First-principles data

compound  case  theory  remark  result
monoclinic (P21/c) HfO₂ with Al on 3.12% and Sc on 3.12% of cation sites and compensating vacancies on 1.56% of O sites  fully relaxed Hf₃₀AlScO₆₃ supercell, one special quasi-random structure  DFT (LDA)  -  tr(ε^S)/3 (static, relative) 17.5; smallest principal static relative permittivity, strain-clamped 14.7; intermediate principal low-frequency dielectric constant at constant strain, ionic plus electronic 18.4; largest principal static ε_r at constant strain 19.5
monoclinic P21/c Hf₀.₅Zr₀.₅O₂ co-doped with Y (6.25%) and P (6.25%) on the cation sublattice  fully relaxed Hf₁₄Zr₁₄Y₂P₂O₆₄ supercell, one special quasi-random structure  DFT (r2SCAN)  -  tr(ε^S)/3 (static, relative) 18.6; smallest principal static relative permittivity, strain-clamped 15.7; intermediate principal low-frequency dielectric constant at constant strain, ionic plus electronic 18.0; largest principal static ε_r at constant strain 22.1
polar orthorhombic (Pca21) Hf₀.₅Zr₀.₅O₂ with La on 3.12% of the cation sites and P on 3.12% of the cation sites  fully relaxed Hf₁₅Zr₁₅LaPO₆₄ supercell, one special quasi-random structure  DFT (LDA)  -  tr(ε^S)/3 (static, relative) 23.8; ε_11^S (static, a = long axis) 20.6; κ along b (static, fixed strain) 25.9; static dielectric constant parallel to the polarization axis c at constant strain 25.0
GdScO₃ perovskite  film orientation (110), biaxial strain +2%, space group Pnma (No. 62), pseudocubic frame with a ≤ b, single domain, temperature 0 K, constant strain  DFT (PBEsol)  not checked against measurements  mean static dielectric constant ε_0 25.4; through-thickness static relative permittivity 24.7; static dielectric constant along a 23.3; static ε_r along b 23.3; static permittivity parallel to the c axis 29.7
perovskite SrTiO3 with 2 Na for Sr and 1 O vacancy in 8 formula units  lowest arrangement found, stress-free, space group P1, pseudocubic axes a ≤ b ≤ c, single domain at 0 K and fixed strain  r2SCAN+rVV10 with PBEsol's Born charges and ε∞  this method missed its lab check; a very soft mode makes the permittivity uncertain along one axis; the cell is polar, so this may be a frozen ferroelectric's response; its symmetry isn't settled; its force constants are noisier than usual; omits the quantum motion that keeps real SrTiO3 non-polar  mean static dielectric constant ε_0 227; static dielectric constant along a 402; static ε_r along b 181; static permittivity parallel to the c axis 96.8
perovskite BaZrO3 with 1 Ba for Zr and 1 O vacancy in 8 formula units  lowest arrangement found, stress-free, space group P1, pseudocubic axes a ≤ b ≤ c, single domain at 0 K and fixed strain  DFT (PBEsol)  the same calculation in r2SCAN+rVV10 missed its lab check; the cell is polar, so this may be a frozen ferroelectric's response  mean static dielectric constant ε_0 42.3; static dielectric constant along a 35.5; static ε_r along b 43.7; static permittivity parallel to the c axis 47.7
Y/F co-substituted polar orthorhombic Hf₀.₅Zr₀.₅O₂, Y at 12.5% of the cation sublattice and F at 6.25% of the anion sublattice  fully relaxed Hf₁₄Zr₁₄Y₄O₆₀F₄ supercell, one special quasi-random structure  r2SCAN+rVV10  -  tr(ε^S)/3 (static, relative) 21.8; ε_11^S (static, a = long axis) 19.0; κ along b (static, fixed strain) 22.6; static dielectric constant parallel to the polarization axis c at constant strain 23.9
P21/c HfO₂ with 6.25% of the cations replaced by Tb, charge-balanced by O vacancies at 1.56% site concentration  fully relaxed Hf₃₀Tb₂O₆₃ supercell, one special quasi-random structure  DFT (r2SCAN)  -  tr(ε^S)/3 (static, relative) 17.5; smallest principal static relative permittivity, strain-clamped 14.8; intermediate principal low-frequency dielectric constant at constant strain, ionic plus electronic 18.0; largest principal static ε_r at constant strain 19.6
Nd-doped polar orthorhombic ZrO₂ (Pca2₁) with Nd on 6.25% of cation sites and charge-compensating vacancies on 1.56% of O sites  (001) epitaxial film, 0% biaxial strain, alloy modeled by one Zr₃₀Nd₂O₆₃ SQS  DFT (PBEsol)  not checked against measurements  tr(ε^S)/3 (static, relative) 27.1; clamped out-of-plane dielectric constant of the film (static) 29.6; orientationally averaged ε_∞ 5.45; ε_11^S (static, a = long axis) 22.9; κ along b (static, fixed strain) 28.9; static dielectric constant parallel to the polarization axis c at constant strain 29.6
perovskite CaTiO3 with 1 Na for Ca and 1 Ta for Ti in 8 formula units  one quasi-random cell, stress-free, space group P1, pseudocubic axes a ≤ b ≤ c, single domain at 0 K and fixed strain  r2SCAN+rVV10 with PBEsol's Born charges and ε∞  this method missed its lab check; the perovskite cell's tilts and polarity may come from its cation order; a very soft mode makes the permittivity uncertain along one axis; the cell is polar, so this may be a frozen ferroelectric's response; its force constants are noisier than usual; r2SCAN+rVV10 overestimates undoped CaTiO3's permittivity  mean static dielectric constant ε_0 222; static dielectric constant along a 154; static ε_r along b 432; static permittivity parallel to the c axis 80.6
tetragonal (P42/nmc) Hf₀.₅Zr₀.₅O₂ co-doped with 6.25 at.% Si and 6.25 at.% Ce (cation basis)  fully relaxed Hf₁₄Zr₁₄Si₂Ce₂O₆₄ supercell, one special quasi-random structure  DFT (LDA)  the same calculation in r2SCAN+rVV10 missed its lab check; the tetragonal cell is distorted, and is tetragonal only on average; the cell is held, and may deform if free; linear only in small fields; functionals disagree widely; the atoms moved further after the cell was relaxed, which leaves some stress  tr(ε^S)/3 (static, relative) 53.3; smallest principal static relative permittivity, strain-clamped 20.8; intermediate principal low-frequency dielectric constant at constant strain, ionic plus electronic 46.5; largest principal static ε_r at constant strain 92.6
rutile cell of 16 TiO₂ formula units in which 1 Gd and 1 Ta occupy Ti sites  clamped single-domain crystal at 0 K, lowest-energy atomic arrangement found, optimized at zero stress, space group Cm, referred to ideal rutile axes a ≤ b  r2SCAN+rVV10 with PBEsol's Born charges and ε∞  this method missed its lab check; the rutile cell can't hold a distortion that may lower it; a very soft mode makes the permittivity uncertain along one axis; functionals disagree on how polar it is; the cell is polar, so this may be a frozen ferroelectric's response; undoped rutile TiO2 comes out much too soft  mean static dielectric constant ε_0 282; static dielectric constant along a 279; static ε_r along b 279; static permittivity parallel to the c axis 288
polar orthorhombic (Pca21) Hf0.5Zr0.5O2 with Ba on 3.12% of the cation sites and Ta on 6.25% of the cation sites  stress-free, one quasi-random Zr15Hf14Ta2BaO64 cell  DFT (LDA)  -  tr(ε^S)/3 (static, relative) 24.1; ε_11^S (static, a = long axis) 21.4; κ along b (static, fixed strain) 27.0; static dielectric constant parallel to the polarization axis c at constant strain 24.0
Eu-doped polar orthorhombic ZrO₂ (Pca2₁) with Eu on 12.5% of cation sites and charge-compensating vacancies on 3.12% of O sites  fully relaxed Zr₂₈Eu₄O₆₂ supercell, one special quasi-random structure  DFT (PBEsol)  a more distorted form of the stress-free polar phase is lower  tr(ε^S)/3 (static, relative) 28.2; ε_11^S (static, a = long axis) 22.1; κ along b (static, fixed strain) 28.2; static dielectric constant parallel to the polarization axis c at constant strain 34.2
perovskite cell of 8 BaTiO₃ units with co-substitution of 1 Ba by La and 1 O by N  minimum-energy arrangement among those tried, cell and ions relaxed to zero stress, Cm, pseudocubic directions a ≤ b ≤ c, single-domain state, fixed cell, 0 K  r2SCAN+rVV10 with PBEsol's Born charges and ε∞  this method missed its lab check; the cell is polar, so this may be a frozen ferroelectric's response  mean static dielectric constant ε_0 92.5; static dielectric constant along a 117; static ε_r along b 117; static permittivity parallel to the c axis 42.7
(110)-oriented BaTiO₃/BaSnO₃ perovskite superlattice  3 and 1 cation planes in turn, stress-free, space group Pmm2, pseudocubic axes a ≤ b, single domain at 0 K and fixed strain  r2SCAN+rVV10 with PBEsol's Born charges and ε∞  this method missed its lab check; the cell is polar, so this may be a frozen ferroelectric's response  mean static dielectric constant ε_0 90.8; out-of-plane static relative permittivity 66.0; static dielectric constant along a 126; static ε_r along b 126; static permittivity parallel to the c axis 21.2
Sn-substituted perovskite SrHfO₃ (6 Sn on Hf sites per 8 formula units)  constant-strain, single-domain values at 0 K for one stress-free quasirandom P1̄ structure, pseudocubic axes ordered a ≤ b ≤ c  DFT (PBEsol)  the same calculation in r2SCAN+rVV10 missed its lab check  mean static dielectric constant ε_0 19.2; static dielectric constant along a 19.8; static ε_r along b 18.6; static permittivity parallel to the c axis 19.3
TiO₂ in the rutile structure with Zn on 1 of the Ti sites and H on 2 of the interstitial sites in 16 formula units  lowest-energy configuration found, relaxed to zero stress, space group P1, ideal rutile axes with a ≤ b, single domain at 0 K and constant strain  DFT (PBEsol)  the same calculation in r2SCAN+rVV10 missed its lab check; the rutile cell can't hold a distortion that may lower it; a very soft mode makes the permittivity uncertain along one axis; functionals disagree over twofold along one direction; functionals disagree on whether it's polar; the cell is polar, so this may be a frozen ferroelectric's response; undoped rutile TiO2 comes out much too soft  mean static dielectric constant ε_0 305; static dielectric constant along a 136; static ε_r along b 185; static permittivity parallel to the c axis 590
superlattice of alternating (100) layers of anatase TiO₂ and HfO₂  2 and 1 cation planes in turn, stress-free, space group Imma, the ideal anatase cell's axes, single domain at 0 K and fixed strain  DFT (PBEsol)  the same calculation in r2SCAN+rVV10 missed its lab check; functionals give different space groups  mean static dielectric constant ε_0 63.9; out-of-plane static relative permittivity 52.3; static dielectric constant along a 52.3; static ε_r along b 114; static permittivity parallel to the c axis 25.7
tetragonal (P42/nmc) phase of Hf₀.₇₅Zr₀.₂₅O₂ doped with Ca on 3.12% of cation sites, with 1.56% of the O sites vacant for charge compensation  fully relaxed Hf₂₃Zr₈CaO₆₃ supercell, one special quasi-random structure  r2SCAN+rVV10  this method missed its lab check; linear only in small fields; functionals disagree widely  tr(ε^S)/3 (static, relative) 59.6; smallest principal static relative permittivity, strain-clamped 19.3; intermediate principal low-frequency dielectric constant at constant strain, ionic plus electronic 75.4; largest principal static ε_r at constant strain 84.0
perovskite CaTiO₃ supercell of 8 formula units with 1 Ca replaced by Bi and another 1 by Li  most stable configuration found, fully relaxed, Pm symmetry, pseudocubic a ≤ b ≤ c, clamped single-domain values at 0 K  DFT (PBEsol)  the same calculation in r2SCAN+rVV10 missed its lab check; the perovskite cell's tilts and polarity may come from its cation order; the cell is polar, so this may be a frozen ferroelectric's response; r2SCAN+rVV10 overestimates undoped CaTiO3's permittivity  mean static dielectric constant ε_0 132; static dielectric constant along a 191; static ε_r along b 149; static permittivity parallel to the c axis 54.8
monoclinic P21/c Hf₀.₅Zr₀.₅O₂ with 1.56% anion-site C doping and 1.56% of O sites vacant for charge compensation  fully relaxed Hf₁₆Zr₁₆CO₆₂ supercell, one special quasi-random structure  DFT (r2SCAN)  -  tr(ε^S)/3 (static, relative) 18.8; smallest principal static relative permittivity, strain-clamped 16.0; intermediate principal low-frequency dielectric constant at constant strain, ionic plus electronic 19.7; largest principal static ε_r at constant strain 20.8
rutile TiO2 with 1 P for Ti and 1 N for O in 16 formula units  lowest arrangement found, stress-free, space group Cm, the ideal rutile cell's axes a ≤ b, single domain at 0 K and fixed strain  DFT (LDA)  the same calculation in r2SCAN+rVV10 missed its lab check; the rutile cell is partly reconstructed; the rutile cell can't hold a distortion that may lower it; the cell is polar, so this may be a frozen ferroelectric's response; undoped rutile TiO2 comes out much too soft  mean static dielectric constant ε_0 89.7; static dielectric constant along a 62.8; static ε_r along b 69.1; static permittivity parallel to the c axis 137